PtAgCu2 in R-3m
functional: PET-OMat-S (machine-learned potential)
remark: without LO-TO splitting
highest zone-center phonon: 218 cm-1

wurtzite MgS in P6_3mc, #186
functional: rSCAN
electron effective mass: 0.27 m_e

AlB2N2P in Cm, -1.5% uniaxial strain along [001]
functional: PBE+D3(BJ)
volume: 12.4 Å³/atom

KBaTi2O6 in P4/mmm, +1.6% biaxial strain in the (001) plane
functional: DFT-LDA
density of states within about 0.2 eV of the Fermi level: 0.493 states/eV per atom
energy relative to the unstrained cell: 6.208 meV/atom
mean in-plane stress, positive in tension: 5.341 GPa

NaNbSe2 in P6_3/mmc, #194, -2.4% biaxial strain in the (0001) plane
functional: DFT-LDA
electron effective mass: 0.43 m_e

SnSiO4 in Cmmm, #65, -2% biaxial strain in the (001) plane
functional: PET-OMat-S (machine-learned potential)
energy relative to the unstrained cell: 10.20 meV/atom
mean in-plane stress, positive in tension: -8.301 GPa

HfZrO4 in P-4m2
functional: DFT (PBE)
formation energy: -3.47 eV/atom

NbW3S7Se in Cm, #8, -2% uniaxial strain along [100]
functional: PBE+D3(BJ)
volume: 17.6 Å³/atom

Ga4PAsSb2 in Cm, #8, +0.8% biaxial strain in the (001) plane
functional: optB88-vdW
volume: 26.6 Å³/atom

Na2BiSbO6 in R3, #146, +1% biaxial strain in the (0001) plane, other dimensions held
functional: PBE+D3(BJ)
calculated band gap: 1.56 eV

KNaTiO3 in C2/c, #15, -1.5% uniaxial strain along [010]
functional: DFT (PBEsol)
remark: doubtful
hole mass (harmonic mean over directions): 2.304 m_e

orthorhombic SiSe2
functional: PBEsol+D3
remark: doubtful: it relaxed to a cell whose proportions differ from the given one's by over 8%
electron effective mass: 0.48 m_e

GeSnO4 in Cmmm, #65, -3% uniaxial strain along [010]
functional: DFT (PBEsol)
volume: 10.5 Å³/atom

Pb2ZrHfO6 in R3m, #160, +1.6% uniaxial strain along [0001]
functional: r2SCAN meta-GGA
remark: doubtful
shortest distance from Pb to its first shell of neighbours: 2.434 Å
longest distance from Pb to its first shell of neighbours: 2.445 Å

Cr5Te8 in P-3m1, #164, at 1 GPa
functional: DFT-LDA
density of states within about 0.4 eV of the Fermi level: 0.463 states/eV per atom
spin polarisation near the Fermi level: 57.88 %
largest spin moment on one atom: 3.233 μB

NbC in P-6m2, #187
functional: DFT (PBEsol)
density of states within about 0.2 eV of the Fermi level: 0.802 states/eV per atom
mean Fermi velocity: 3.737 10⁵ m/s

TlAlPAs in P3m1, #156
functional: DFT (PBE)
volume: 25.9 Å³/atom

Pt3NiAl4 in R3, #146, +3% uniaxial strain along [11-20]
functional: EAM (force field)
volume: 14.8 Å³/atom

BiPO4 in Cmmm, #65
functional: r2SCAN meta-GGA
formation energy: -1.34 eV/atom
experiment: BiPO4 (monoclinic, P21/c): formation enthalpy = -1173 kJ/mol

MnNiP in P-62m, -1.6% biaxial strain in the (0001) plane
functional: PET-OMat-S (machine-learned potential)
energy relative to the unstrained cell: 2.932 meV/atom
mean in-plane stress, positive in tension: -3.105 GPa

Hf5Al2C3 in R-3m, #166, -3.6% biaxial strain in the (0001) plane
functional: SevenNet-0 (machine-learned potential)
energy relative to the unstrained cell: 29.17 meV/atom
mean in-plane stress, positive in tension: -8.381 GPa

LaPd2As2 in P4/mmm
functional: PET-OMat-S (machine-learned potential)
volume: 20.0 Å³/atom

BaAg2SnSe4 in I222, #23, -1.5% uniaxial strain along [001]
functional: r2SCAN+rVV10
calculated band gap: 0.45 eV
experiment: unstrained BaAg2SnSe4 (orthorhombic, I222): band gap = 1.42 eV

K2CdHgCl6 in P4/mmm, #123, at 1.5 GPa
functional: r2SCAN+rVV10
calculated band gap: 0.49 eV